| compound | space group | case | theory | remark | substitution energy E$_{sub}$ [eV] |
|---|---|---|---|---|---|
| gahnite (zinc aluminate) | - | Pb$_{Zn}$, 1 in 4 | DFT (PBEsol) | - | 3.7 |
| Hf$_3$TiS$_8$ | P2 | Sn$_{Hf}$ (site 2 of 3), 1 in 6 | MS0 | doubtful: it includes the strain energy of another functional's geometry | 4.0 |
| V$_6$AlGe | Pm$\bar{3}$ | Pb$_{Ge}$, 1 in 4 | MACE-MPA-0 (machine-learned potential) | - | 2.3 |
| GeSb$_4$S$_7$ | P2$_1$/m | Cl$_{S}$ (site 6 of 7), 1 in 28 | vdW-DF2 | doubtful | -0.2 |
| Sn$_3$Si$_5$ | I$\bar{4}$2m | Bi$_{Sn}$ (site 2 of 2), 1 in 15 | DFT-LDA | doubtful | 1.1 |
| Mg$_2$Rh$_6$C | Fm$\bar{3}$m | B$_{C}$, 1 in 4 | r2SCAN+SOC | - | -0.7 |
| YRhAuAg | Pmmm | Cd$_{Ag}$, 1 in 8 | DFT (PBEsol) | - | 0.3 |
| Co$_2$ZrSi$_2$ | I4/mmm | In$_{Si}$, 1 in 10 | DFT (r2SCAN) | - | 3.0 |
| CdI2-type silicon disulfide | - | Li$_{Si}$, 1 in 9 | PET-MAD-S 1.6+D3(BJ) (machine-learned potential) | - | 2.6 |
| scheelite-type zirconium orthosilicate | - | K$_{Zr}$, 1 in 4 | r2SCAN+rVV10 | - | 13.4 |
| Nb₆WCN₆ | Cm, #8 | P_N defect (site 3 of 6), 1 in 12 | DFT (r2SCAN) | - | 2.7 |
| Cu$_3$PS$_2$Se$_2$ | Pmn2$_1$ | Te$_{Se}$ (site 1 of 2), 1 in 8 | hybrid DFT (HSE06) | doubtful: it includes the strain energy of another functional's geometry | 0.6 |
| Mg2Zn2SeTe3 | Pm | Cl substituting for Se, 1 in 4 | hybrid DFT (HSE06) | doubtful: it includes the strain energy of another functional's geometry | 0.9 |
| β1-Cu$_3$Al | - | Li$_{Al}$, 1 in 8 | DFT (r2SCAN) | doubtful | 0.6 |
| MgO | Fm-3m | Rh substituting for Mg, 1 in 27 | DFT (r2SCAN) | - | 5.9 |
| CrZnSF$_5$ | P1 | Ga$_{Zn}$ (4-fold site), 1 in 4 | DFT (PBEsol) | - | -0.7 |
| BaCa | R-3m | Y substituting for Ca, 1 in 16 | PET-OMat-S (machine-learned potential) | - | 0.7 |
| 1T-titanium ditelluride | P$\bar{3}$m1 | Ge$_{Te}$, 1 in 18 | HSE06+D3(BJ) | doubtful: it includes the strain energy of another functional's geometry | 2.2 |
| L21 VNi$_2$Ga | - | W$_{V}$, 1 in 8 | hybrid DFT (HSE06) | doubtful: it includes the strain energy of another functional's geometry | 1.1 |
| TiO2 | P3121 | Cl substituting for O, 1 in 18 | DFT (PBEsol) | - | 3.0 |
| UCoAs$_2$ | P4/nmm | La$_{U}$, 1 in 8 | SevenNet-l3i5 (machine-learned potential) | - | -1.0 |
| coloradoite (mercuric telluride) | - | Se$_{Hg}$, 1 in 16 | MACE-MPA-0+D3(BJ) (machine-learned potential) | - | 1.1 |
| RaHN | I4mm | O substituting for N, 1 in 8 | hybrid DFT (HSE06) | - | -2.0 |
| GaAl$_5$P$_6$ | P31m | Ge$_{P}$ (site 2 of 3), 1 in 18 | DFT-LDA | doubtful: it includes the strain energy of another functional's geometry | 2.4 |
| Bi$_3$Se$_4$ | R$\bar{3}$m | Zr$_{Bi}$ (site 2 of 2), 1 in 12 | optB88-vdW | doubtful: it includes the strain energy of another functional's geometry | -1.8 |
| Ti$_2$Ni$_2$Cu$_2$InAl | P$\bar{4}$m2 | Ta$_{Ti}$ (14-fold site), 1 in 8 | DFT (PBEsol) | - | 0.7 |
| epsilon-Fe$_5$Al$_8$ | - | Mo$_{Al}$ (12-fold site), 1 in 16 | DFT (PBEsol) | - | 1.6 |
| NaLaS$_2$O$_8$ | P$\bar{1}$ | Sr$_{La}$, 1 in 4 | DFT (r2SCAN) | - | 4.1 |
| L12 TiIr$_3$ | - | Zr$_{Ti}$, 1 in 8 | DFT (r2SCAN) | - | 0.1 |
| Hf3TiN4 | P4/mmm | O substituting for N (next to 2 Hf and 4 Ti), 1 in 16 | DFT (PBEsol) | - | -1.5 |
| Cu$_2$CdSiS$_4$ | Pmn2$_1$ | W$_{Cd}$, 1 in 4 | r2SCAN+rVV10 | doubtful: it includes the strain energy of another functional's geometry | 4.1 |
| rock-salt BaO | Fm-3m | P substituting for O, 1 in 16 | r2SCAN+D3(BJ) | - | 5.8 |